{"formula": "Si-on-Mo antisite defect 0.6 Å under the Si-terminated (110) face of Mo3Si", "xc": "rev-vdW-DF2", "height of the silicon atom over the uppermost atoms of the pristine surface [Å]": -0.70, "off-site displacement of Si [Å]": 0.29, "shortest Si–Mo distance [Å]": 2.52, "nearest Si–Si distance for the Si atom [Å]": 2.59, "atoms-in-molecules (AIM) charge of silicon [e]": -0.01, "maximum displacement of the host atoms [Å]": 0.14}
{"formula": "amorphous In-Zn-O with In:Zn = 1:5", "case": "O atom (bonded to 1 In and 3 Zn at 1.94 to 2.19 Å), pristine, quenched model 2", "xc": "HSE06 on r2SCAN geometries", "remark": "such values missed their lab check; a learned potential made the glass", "¹⁷O quadrupole coupling C_Q (eQV_zz/h) [MHz]": -3.39}
{"formula": "ZnCl2 in its bulk form", "sg": "Pna21", "case": "etch reaction ZnCl2(s) + 2 CH3OH(g) → Zn(OCH3)2(g) + 2 HCl(g)", "xc": "RPBE//r2SCAN+rVV10", "remark": "only r2SCAN+rVV10 has a lab check's verdict", "overall reaction energy, normalised to the number of atoms removed [eV]": 2.49}
{"formula": "CH3CH2CH2CH* → CH3CH2CH2C* + H* step on ruthenium/silicon-terminated CsCl-type RuSi(110)", "xc": "harmonic transition-state theory on RPBE//rev-vdW-DF2", "base-10 logarithm of the forward reaction rate constant in s⁻¹ at 200 °C": 11.4, "base-10 logarithm of the forward reaction rate constant in s⁻¹ at 300 °C": 11.7, "base-10 logarithm of the forward reaction rate constant in s⁻¹ at 400 °C": 11.9, "log₁₀(k_−1/s⁻¹), reverse step, per site with θ = 1 for each reacting adsorbate, T = 300 °C": 9.2}
{"formula": "amorphous SiO2 with 4.1 OH per nm²", "case": "bis(2,4-dimethylpentadienyl)ruthenium adsorbed on a full inhibitor layer of (dimethylamino)trimethylsilane (bound by SiMe3(NMe2) + H* → SiC3H9* + C2H7N; 2.8 per nm²), less one molecule per cell,, 1.45 nm² cell", "xc": "HSE06-D3(BJ)//r2SCAN+rVV10", "remark": "not checked against measurements; one patch of a glass that a learned potential made; the slab has a lower form", "molecular adsorption energy (negative if bound) [eV]": -0.82}
{"formula": "monoclinic ordered Ga0.125Al0.875N", "sg": "Cm", "case": "Mo substituting for Ga, alloy with ordered site occupancies", "xc": "HSE", "remark": "less sure for a partly filled d or f shell; the host's gap may be too narrow", "(+3/+2) level relative to the valence band maximum [eV]": 0.96, "(+3/+2) level's depth below the conduction band minimum [eV]": 4.27, "(+2/+1) level relative to the valence band maximum [eV]": 1.56, "(+2/+1) level's depth below the conduction band minimum [eV]": 3.67, "(+1/0) level relative to the valence band maximum [eV]": 3.74, "donor ionization energy (+1/0) [eV]": 1.49}
{"formula": "tetragonal P42/nmc ZrO2 with La and Ta substituting 6.25% and 6.25% of the cations, respectively", "case": "epitaxially strained to the (001) plane of the polar phase at 0% biaxial strain, in its own lowest-energy orientation, single Zr28La2Ta2O64 SQS", "xc": "r²SCAN", "remark": "the same calculation in r2SCAN+rVV10 missed its lab check", "mean strain-clamped static permittivity, electronic plus ionic": 56.0, "zero-frequency out-of-plane permittivity, strain-clamped, with in-plane fourfold axis": 80.7, "smallest principal component of the clamped static dielectric tensor": 20.2, "median principal value of the static relative permittivity tensor, constant strain": 63.1, "largest principal static dielectric constant at fixed strain": 84.6}
{"formula": "reaction (Cp)* → CHCHCHCHCH* on Ni/Si-terminated NiSi(010) (axes b < a < c)", "xc": "rev-vdW-DF2", "remark": "not checked against measurements; the surface itself rearranges", "surface reaction energy ΔE, each adsorbate in its own cell [eV]": 0.39}
{"formula": "cubic trinickel aluminide", "sg": "Pm-3m", "case": "V_Ni–F complex, F coordinated by 1 Al and 2 Ni", "xc": "PBEsol on rescaled r2SCAN geometries", "remark": "not checked against measurements; run without spin, though r2SCAN would give the crystal moments", "binding energy of interstitial fluorine to the vacancy excluding ZPE (positive for attraction) [eV]": 2.55, "vacancy trap binding energy for the fluorine interstitial (attraction positive, r2SCAN ZPVE included) [eV]": 2.59}
{"formula": "the reactant complex of the gas-phase oxygen transfer Ru(dmbd)(CO)2 + N2O → RuO(dmbd)(CO)2 + N2", "case": "singlet; dmbd: 2,3-dimethylbutadiene", "xc": "PW6B95-D3(BJ)//ωB97X-D3(BJ)", "remark": "not checked against measurements", "relative enthalpy at 298 K (vs. separated reactants) [kJ/mol]": -53.7}
{"formula": "m-hafnium oxide", "case": "complex formed by La substituting for Hf and an O vacancy, charge -2, spin 1/2, on the O site with 3 Hf at a mean 2.08 Å, about C1 symmetry, nucleus: O with 3 Hf at 2.05 to 2.10 Å, 3.7 Å from the atom with the most spin", "xc": "r2SCAN on HSE06 geometries", "remark": "in a test radical the isotropic part was over 25% off the all-electron value", "¹⁷O isotropic hyperfine coupling constant [MHz]": -23.7, "anisotropic ¹⁷O hyperfine coupling constant b (A∥ = a + 2b) [MHz]": -4.29}
{"formula": "interstitial oxygen in amorphous InGaZnO4", "case": "at a site where it rests at charge 0 as a peroxide ion, with O bonded to Ga at 1.85 Å, In at 2.28 Å, In at 2.29 Å, and O bonded to Zn at 1.96 Å, In at 2.22 Å", "xc": "DD-PBE0", "remark": "a learned potential made the glass; not checked against measurements, and a related check on crystals missed; one site in one model", "(0/-2) level's depth below the conduction band minimum [eV]": 1.42, "(0/-2) level relative to the valence band maximum [eV]": 2.00}
{"formula": "SiH3(NiPr2) adsorbed on bare MgO(100)", "case": "coverage 0.71 per nm², intact", "xc": "RPBE-D3//r2SCAN+rVV10", "remark": "not checked against measurements", "adsorption energy (negative if bound) [eV]": -1.16}
{"formula": "gas-phase electron-impact dissociative ionization CF2ClI + e⁻ → Cl⁺ + CF2I + 2e⁻", "xc": "r2SCAN-D4//ωB97X-D3(BJ)", "thermodynamic energy threshold E_thr at 0 K [eV]": 16.26}
{"formula": "H-covered Si(001)-2×1", "case": "reaction GeH4(g) + H* → GeH3* + H2(g) (exchange with a surface group; the molecule's Ge atom gives one of its own H atoms to the leaving group, and takes the surface's) at a surface Si atom, 2.36 nm² cell", "xc": "r2SCAN+rVV10", "remark": "not checked against measurements", "barrier height referenced to the adsorbed state [eV]": 2.08, "ETS − E(separated reactants) [eV]": 1.89, "reverse reaction barrier relative to the adsorbed product state [eV]": 2.21, "overall barrier height, largest energy difference between any state and a later, higher one, counting desorption [eV]": 2.08}
{"formula": "isolated neutral N–W atom pair", "case": "lowest-energy state found, with respect to the isolated atoms", "xc": "scalar-relativistic CCSD(T)", "remark": "not checked against measurements", "interatomic potential at 0.2 Å [eV]": 8162.7, "interatomic potential at 0.25 Å [eV]": 4983.6, "interatomic potential at 0.3 Å [eV]": 3244.0, "interatomic potential at 0.35 Å [eV]": 2176.1, "interatomic potential at 0.4 Å [eV]": 1497.6, "interatomic potential at 0.45 Å [eV]": 1060.6}
{"formula": "gas-phase reaction of IrCl(CO)2 with NH3 giving the oxidative-addition product IrH(NH2)Cl(CO)2", "xc": "PBE0-D3(BJ)//ωB97X-D3(BJ)", "remark": "the same calculation in ωB97M-V missed its lab check on transition metals' reaction enthalpies", "enthalpy of reaction at 298 K [kJ/mol]": -46.3}
{"formula": "wurtzite zinc oxide", "sg": "P63mc", "case": "complex formed by an O vacancy and interstitial H, total magnetic moment 0 μB for q = +3 and 1 μB for q = +2, metastable configuration at q = +3", "xc": "HISS", "remark": "one charge is never the lowest (negative U); the pair isn't bound at some charges; such values missed their lab check", "Franck-Condon photoionization energy for electron release from charge +2 [eV]": 2.94, "vertical emission energy for radiative hole capture at charge state +2 [eV]": 0.53}
{"formula": "MoF6 adsorbed on the hydroxylated bixbyite Y2O3 (111) surface (3.1 bridging OH nm⁻²)", "case": "coverage 0.52 × 10¹⁴ cm⁻², molecular state", "xc": "r2SCAN+rVV10", "remark": "not checked against measurements; a bond of the surface opens", "adsorption energy (negative if bound) [eV]": -3.99}
{"formula": "hexagonal PdNiSi", "sg": "P-62m", "case": "r²SCAN geometry", "xc": "r²SCAN", "Fermi velocity averaged over the Fermi surface [×10⁵ m/s]": 5.53}
{"formula": "adsorbate-free W(110)", "case": "F atom (bonded to 2 W of the surface; one of 2 alike) of reacted hexafluorobutadiene (split into 3 × F (on W) and C4F3 (on W)), surface coverage 0.88 nm⁻²", "xc": "PBEsol ΔSCF on r2SCAN+rVV10 geometries", "remark": "its lab check passed, but had no case like this; other products may be lower", "EB(F 1s) (EF = 0, calibrated to one experimental line) [eV]": 684.29}
{"formula": "P42/nmc ZrO2 containing 12.5 cation% La, 6.25 cation% Ce and compensating vacancies on 3.12% of O sites", "case": "unstressed, disorder represented by a single Zr26La4Ce2O62 quasirandom cell", "xc": "GGA-PBEsol", "remark": "the same calculation in r2SCAN+rVV10 missed its lab check; the polar phase is strongly distorted; the tetragonal cell is distorted, and is tetragonal only on average", "energy difference from the polar Pca2_1 phase, E − E(Pca2_1) [meV per formula unit]": -21.7}
{"formula": "gas-phase electron-impact dissociative ionization CoCl(CO)3 + e⁻ → Cl⁺ + Co(CO)3 + 2e⁻", "xc": "PBE0-D3(BJ)//ωB97X-D3(BJ)", "remark": "not checked against measurements; a ground state's spin is unsure", "thermodynamic energy threshold E_thr at 0 K [eV]": 16.44}
{"formula": "ZrO2 (polar orthorhombic, Pca2_1) co-doped with Y on 6.25% and Ti on 3.12% of cation sites, with charge-compensating vacancies on 1.56% of the O sublattice", "case": "stress-free, one Zr29Y2TiO63 SQS, monodomain, 1 = long axis, 3 = polarization direction with fluorite as the nonpolar reference", "xc": "DFT-LDA", "remark": "not checked against measurements; uncertain, as one strain is very soft", "piezoelectric modulus d31 [pm/V]": 0.3, "piezoelectric modulus d32 [pm/V]": -3.0, "piezoelectric modulus d15 [pm/V]": -0.8, "piezoelectric modulus d24 [pm/V]": 10.9}